According to r²SCAN+rVV10, the reaction O-H* + SiH(NMe2)3 → O-Si(NMe2)3* + H2 (SiH(NMe2)3 = tris(dimethylamino)silane) on SiOCH, modeled as methylated amorphous SiO2 with 2.8 Si-CH3 and 1.4 OH per nm² (1.45 nm² supercell) (remark: this method missed its lab check on barriers; one patch of a glass that a learned potential made; the slab may have a lower form) has a ΔE‡ (from the adsorbed state) of 1.79 eV and an energy of the transition state with respect to the separated reactants of 0.91 eV. According to ωB97M-V/SMD//B3LYP-D4, the intermediate in the aqueous cleavage of the Ge-Si bond of GeH(GeH3)2-SiH3 (a cluster model of SiGe) by OH⁻ (3 further explicit waters, etchant at 1 mol/L, direct path with no adduct; at this point: with the bond broken and a new group on the center) has an IAO net charge q(Ge) of the central atom of 0.54 e, an intrinsic atomic orbital (IAO) charge of the departing silicon of -0.28 e and a new-bond Ge–O Wiberg index of 0.72. According to r²SCAN+rVV10, polar orthorhombic (Pca21) Hf0.5Zr0.5O2 with Ge on 6.25% of the cation sites ((111) film at +1% biaxial strain, one quasi-random Hf15Zr15Ge2O64 cell, single domain, axis 1 the long one and 3 along the polarization as counted from fluorite) (remark: not checked against measurements) has a C44 of 84 GPa, a C55 of 57 GPa and a C66 of 102 GPa. At the r²SCAN+rVV10 level, N2 on the TiN(111) surface passivated by 1 ML of oxygen in the next nitrogen lattice sites, a third of it O-H groups and the rest bare O (adsorbed without dissociation, 1.08/nm²) (remark: an idealized termination) shows a minimum nonbonded N(ads)···Ti(surf) distance of 3.79 Å and a largest change in N-N bond length on adsorption of 0.000 Å. At the r²SCAN+SOC level, breithauptite (nickel antimonide) (remark: not checked against measurements) shows a SF, summed over both spins of 29.9 Å⁻², a ⟨vF⟩ of 8.30 ×10⁵ m/s and a DOS at EF of 0.417 states/(eV atom). According to HSE06 ΔSCF, a Si atom (bonded to 4 O at 1.53 to 1.69 Å; 1.5 Å from the defect's centre; 4.0 Å into the amorphous SiO2 from the interface) at an O dangling bond (backed by one Si) (charge -1; 5.5 Å into the amorphous SiO2 from the interface) in a stack of SiO2 film on the Si(001) substrate in model 3 (remark: atoms' shifts narrowly missed their lab check; one small model of the interface; the frozen core made Si's shifts 12% too large in test molecules; includes this model's interface dipole) has a ΔBE(Si 2p) vs. the interior mean of defect-free Si of 1.03 eV. At the PBEsol level, polar orthorhombic Hf0.5Zr0.5O2 (space group Pca2_1) with 3.12% of the cations replaced by Ga and 3.12% by Ta (fully relaxed, single Hf15Zr15GaTaO64 SQS) (remark: not checked against measurements) shows an a-axis lattice constant of 5.242 Å, a lattice constant b of 5.022 Å and a lattice constant c of 5.048 Å. At the PBEsol level, wurtzite AlN with Dy on 8.33% of the cation sites (stress-free, one quasi-random Al44Dy4N48 cell, uniform polarization reversal through the layered hexagonal structure) (remark: not checked against measurements) shows an activation barrier for ferroelectric switching of 184.4 meV per formula unit, an energy of the switched state relative to the initial state, with the dopant sites unchanged of 0.5 meV per formula unit and a Ps = ΔP/2 along the c axis of 126.3 μC/cm2.